First-principles data

crystal & system & method & remark & Ea (from the adsorbed state) [eV] & transition-state energy relative to the separated reactants [eV] & reverse barrier [eV] & overall barrier height (largest energy of any state relative to any preceding state) [eV] \\
\hline
noncrystalline SiO2 surface with 4.1 OH per 100 Å² & etch step (*O)2SiF2 + PF5(g) → (*O)SiF3 + *OPF4 (PF5 breaking the Si-O back bond; once the site has reacted with 1 HF), fourfold-coordinated Si, initially 1.57/1.58 Å from its F neighbors and 1.59/1.61 Å from its O neighbors, 1.59 Å bond dissociates, 1.45 nm² simulation cell & RPBE//r²SCAN+rVV10 & r2SCAN+rVV10 missed its lab check on barriers; one patch of a glass that a learned potential made; one site of one small amorphous model; the surface is metastable, as it has a lower form & 1.56 & 1.87 & 1.80 & 1.87 \\